Within r2SCAN meta-GGA, tetragonal Cu6 Ni1 Pt1 in P4/mmm is found to have a N(E) within ~0.4 eV of E_F of 0.577 states/eV per atom and an excess enthalpy over a mechanical mixture of Pm-3m PtCu3 and Pm-3m NiCu3 of 8.312 meV/atom. Zr substituting for Y in La3YSb4 in Cmmm (1 in 4) was studied in rev-vdW-DF2, where its N(E) within ~0.4 eV of E_F equals 0.210 states/eV per atom. A neutral Ti vacancy (next to 1 C and 5 N) in Ti2NbCN2 in I4mm (54-atom cell) was studied in r2SCAN meta-GGA, where its N(E) within ~0.4 eV of E_F equals 0.321 states/eV per atom. Within DFT (PBEsol), TiAg2Cu3Al4 in Cm is found to have a N(E) within ~0.4 eV of E_F of 0.514 states/eV per atom. Within r2SCAN meta-GGA, Ti2CoNi3Al10 in Amm2 is found to have a N(E) within ~0.4 eV of E_F of 0.346 states/eV per atom and an excess enthalpy over a mechanical mixture of I4/mmm TiNi2Al5 and I4/mmm TiCo2Al5 of 0.207 meV/atom. Within DFT (PBEsol), a neutral Ga vacancy defect in tetragonal Au2 Ga1 Ti1 in P4/mmm (32-atom cell) is found to have a N(E) within ~0.4 eV of E_F of 0.707 states/eV per atom, a degree of spin polarisation around E_F of 3.23 %, a total spin moment m_s of the cell of 6.537 μ_B and a maximum site-projected spin moment of 0.677 μ_B. P substituting for N in Zr3InN in Cmcm (1 in 6) was studied in DFT (PBEsol), where its N(E) within ~0.4 eV of E_F equals 0.601 states/eV per atom. monoclinic As9 Ga3 La6 Pt2 Rh10 in C2 (close pair) was studied in r2SCAN meta-GGA, where its N(E) within ~0.4 eV of E_F equals 0.581 states/eV per atom. trigonal Al2 Cu3 Ni1 in P3m1 was studied in vdW-DF, where its N(E) within ~0.4 eV of E_F equals 0.510 states/eV per atom. monoclinic Co2 Mn4 Pt3 in C2/m was studied in DFT (PBEsol) (remark: doubtful), where its N(E) within ~0.4 eV of E_F equals 1.231 states/eV per atom. Within r2SCAN meta-GGA, Sc substituting for Zr (6-fold site) in hexagonal ZrO in P-62m (11.1% Sc) is found to have a N(E) within ~0.4 eV of E_F of 0.189 states/eV per atom. A Sn dopant on an Al site (site 2 of 2) in D022 VAl3 (1 in 27) was studied in HISS, where its N(E) within ~0.4 eV of E_F equals 0.078 states/eV per atom. Within DFT (PBEsol), orthorhombic Cu1 Eu1 Ga2 Zn1 in I212121 is found to have a N(E) within ~0.4 eV of E_F of 1.647 states/eV per atom, a degree of spin polarisation around E_F of 73.59 % and a maximum site-projected spin moment of 6.695 μ_B. Rb2PdPtO4 in Pm was studied in r2SCAN-L, where its N(E) within ~0.4 eV of E_F equals 0.719 states/eV per atom. Within HSE06 hybrid DFT, Cd substituting for In in InBiO2 in R-3m (1 in 7) is found to have a N(E) within ~0.4 eV of E_F of 0.117 states/eV per atom. orthorhombic ordered W0.5Mo0.5Rh in Pmm2 was studied in TM, where its N(E) within ~0.4 eV of E_F equals 0.784 states/eV per atom. tetragonal Ir9 Pd1 W2 in P4/mmm was studied in HLE17, where its N(E) within ~0.4 eV of E_F equals 0.756 states/eV per atom. Within BEEF-vdW, a neutral Sn vacancy defect (13-fold site) in orthorhombic Ag1 Sn5 in Fmmm (24-atom cell) is found to have a N(E) within ~0.4 eV of E_F of 0.462 states/eV per atom. A Sc dopant on a Ta site in alpha-Ta2C (1 in 18) was studied in DFT (PBEsol), where its N(E) within ~0.4 eV of E_F equals 0.375 states/eV per atom. Within DFT (PBEsol), RhNiAl2 in P4/mmm is found to have a N(E) within ~0.4 eV of E_F of 0.490 states/eV per atom. La substituting for U in U2PtC2 in I4/mmm (1 in 10) was studied in HSE06 hybrid DFT, where its N(E) within ~0.4 eV of E_F equals 0.285 states/eV per atom, its degree of spin polarisation around E_F equals 20.10 %, its total spin moment m_s of the cell equals 14.51 μ_B and its maximum site-projected spin moment equals 1.504 μ_B. A W dopant on a Ta site in orthorhombic Co1 Ru1 Ta1 Ti1 in Pmmm (1 in 8) was studied in r2SCAN+rVV10, where its N(E) within ~0.4 eV of E_F equals 0.496 states/eV per atom, its degree of spin polarisation around E_F equals 42.98 %, its total spin moment m_s of the cell equals 14.43 μ_B and its maximum site-projected spin moment equals 1.643 μ_B. Within DFT (PBEsol), a Ca dopant on a Zr site in cubic Co7 Ge6 Zr4 in Im-3m (1 in 8) (remark: doubtful: the average over energy may be far from the value at the Fermi level itself, and can even change the other way) is found to have a N(E) within ~0.4 eV of E_F of 0.488 states/eV per atom. A Ga dopant on a Cr site in C15 NbCr2 (1 in 16) was studied in r2SCAN+rVV10, where its N(E) within ~0.4 eV of E_F equals 0.882 states/eV per atom. A Zn dopant on a Ge site (4-fold site) in tetragonal Ag1 Cu4 Ge3 La2 in P-4m2 (1 in 12) was studied in HSE06 hybrid DFT, where its N(E) within ~0.4 eV of E_F equals 0.301 states/eV per atom. Within r2SCAN meta-GGA, a neutral Mo antisite on the Nb site (next to 6 Se) in orthorhombic Mo1 Nb1 S1 Se3 in Pmm2 (24-atom cell) is found to have a N(E) within ~0.4 eV of E_F of 0.420 states/eV per atom. Within HSE06 hybrid DFT, an In dopant on a Pd site in orthorhombic Nb1 Pd2 in Immm (1 in 18) is found to have a N(E) within ~0.4 eV of E_F of 0.457 states/eV per atom. tetragonal In1 O4 Pd2 in I41/a was studied in AM05, where its N(E) within ~0.4 eV of E_F equals 0.371 states/eV per atom. Within HSE06 hybrid DFT, a neutral Sb vacancy defect (site 1 of 3) in tetragonal Ag1 Cu3 Sb4 Sr2 in P-4m2 (30-atom cell) is found to have a N(E) within ~0.4 eV of E_F of 0.249 states/eV per atom. tetragonal Al1 Fe3 in I4/mmm was studied in DFT (PBEsol), where its N(E) within ~0.4 eV of E_F equals 1.021 states/eV per atom, its degree of spin polarisation around E_F equals -24.15 % and its maximum site-projected spin moment equals 2.354 μ_B. Experimentally, Al1 Fe3 (bcc, CsCl superlattice) has an ordered moment of 1.46 μB (for Fe, Fe I site). Within r2SCAN+D3(BJ)-ATM, a neutral Nb vacancy (site 5 of 5) in Nb14ZnSn in P4/mmm (32-atom cell) is found to have a N(E) within ~0.4 eV of E_F of 0.988 states/eV per atom. tetragonal Ag5 Mg1 Y2 in I4/mmm was studied in HISS, where its N(E) within ~0.4 eV of E_F equals 0.417 states/eV per atom.